| Crystal | Symmetry | Theory | Result |
|---|---|---|---|
| Rb₃Tl₂AgCl₆ | C2/m, No. 12 | r²SCAN+rVV10 shifted to the HSE06 gap | n∞ 1.79; high-frequency dielectric constant 3.21; optical constant n at 589 nm 1.83; Δn (long-wavelength limit) 0.026; birefringence at 589 nm 0.029; Abbe number 28 |
| TbZnSn | P6₃/mmc, No. 194 | r²SCAN | B0 71 GPa |
| TlNpBr4 | C2/c | r²SCAN+rVV10 | site-resolved magnetic moment (Np) 3.75 μ_B |
| Sr2Pt3GaSn4 | P-4m2 | r²SCAN | Sn 5s orbital occupancy per atom 1.4; mean energy of the filled tin 5s states measured from the Fermi level -7.76 eV; Sn 5p orbital occupancy per atom 2.9; mean energy of the filled tin 5p states measured from the Fermi level -3.26 eV |
| Cu2(OH)3Cl | P21/m | HSE06 | largest magnitude of the magnetisation integrated over one Cu-centred atomic sphere 0.78 μ_B |
| SrGa₃Ge | I4mm, No. 107 | r²SCAN | atomic volume 22 Å^3/atom |
| HgAsP | Cm, No. 8 | r²SCAN+rVV10 | imaginary part of the interband dielectric function at 3 eV 11; imaginary part of the interband dielectric function at 5 eV 12 |
| MnPd₇Te₂ | I4/mmm, No. 139 | r²SCAN | B0 131 GPa |
| Sb₂Br₉ | P3̄m1, No. 164 | r²SCAN+rVV10 | σ_abs/V for a small spherical nanoparticle in water at λ = 400–700 nm 6.4 μm²/μm³; σ_abs/V for a small spherical nanoparticle in water at λ = 700–1350 nm 8.3 μm²/μm³ |
| LiTlNbF₆ | P3̄1c, No. 163 | r²SCAN | site-resolved magnetic moment (Nb) 0.49 μ_B |
| SnTe2 | P-3m1 | r²SCAN+rVV10 | imaginary part of the interband dielectric function at 3 eV 9.3; imaginary part of the interband dielectric function at 5 eV 9.5 |
| Rb₃Cd₂Br₃Cl₄ | Immm, No. 71 | r²SCAN+rVV10 | Cl 3p orbital occupancy per atom 5.7; Cl 3p-band center vs. VBM (occupied states) -1.43 eV |
| HfZr₃Sn₂C₂ | P3m1, No. 156 | r²SCAN | imaginary part of the interband dielectric function at 0.5 eV 23; imaginary part of the interband dielectric function at 0.75 eV 28; imaginary part of the interband dielectric function at 1 eV 23; imaginary part of the interband dielectric function at 1.25 eV 18; imaginary part of the interband dielectric function at 1.5 eV 17; imaginary part of the interband dielectric function at 2 eV 16 |
| La₈Al₂Ge | C2/m, No. 12 | r²SCAN | atomic volume 31 Å^3/atom |
| manganese dioxide | R3̄m, No. 166 | r²SCAN+U+rVV10 | Mn 3d orbital occupancy per atom 4.8; Mn 3d-band center vs. VBM (occupied states) -3.85 eV; O 2p orbital occupancy per atom 4.8; O 2p-band center vs. VBM (occupied states) -2.88 eV |
| Sr₃La | P6₃/mmc, No. 194 | r²SCAN | La 5d orbital occupancy per atom 2.7; mean energy of the filled lanthanum 5d states measured from the Fermi level -0.61 eV; La 4f orbital occupancy per atom 0.1; mean energy of the filled lanthanum 4f states measured from the Fermi level -0.59 eV |